When trigonal MoPtSeTe$_{3}$ [P3m1] is calculated with r²SCAN (remark: doubtful: it includes the strain energy of another functional's geometry), the energy of formation is -0.15 eV/atom.

We ran GGA-PBEsol on an atomically thin sheet of SnCrTe$_{3}$ and found that its largest spin moment on one atom is 2.991 μB.